Calculated properties

According to DFT-LDA, Sn substituting for Ga in SC16 GaAs (space group Pa-3) (1 in 32) (remark: doubtful: it includes the strain energy of another functional's geometry) has a ΔE_sub of 0.66 eV.

According to PET-MAD-S 1.6 (machine-learned potential), the (110) surface of F6 Fr3 Ir1 (space group Fm-3m) (t_film = 10.2 Å) has an E_surf of 0.27 J m⁻².

According to DFT-LDA, a Sn_Mn center (next to 3 F and 3 S) in F2 Li1 Mn3 S4 (space group P-3m1) (1 out of 9) has an electronic density of states near the Fermi level (within about 0.4 eV) of 0.288 states/eV per atom, a spin polarization near the Fermi level of 10.12 %, a total magnetization of the cell of 32.39 μB and a max. atomic spin moment ms of 4.484 μB.

At the r2SCAN meta-GGA level, a Ta_Cm center in CmO2 (space group Fm-3m) (1 out of 8) shows a ΔE_sub of -0.90 eV.

According to HISS, the (010) surface of Au5 Hf1 (space group Cmmm) (t_film = 6.0 Å) (remark: doubtful: it includes the strain energy of another functional's geometry) has an E_surf of 1.10 J m⁻².

According to HISS, Ba1 In4 Sb2 (space group C2/m) has an electronic density of states near the Fermi level (within about 0.2 eV) of 0.229 states/eV per atom.

At the GAM level, the (010) surface of Ce1 Ru1 Sn1 (space group C2/m) (t_film = 9.5 Å) (remark: doubtful: it includes the strain energy of another functional's geometry) shows an E_surf of 0.94 J m⁻².

At the DFT (PBEsol) level, a neutral V_As center (site 3 of 5) in As5 In6 Sb1 (space group C2) (pure-element reservoirs, 36-atom supercell) shows an energy of formation of 2.36 eV.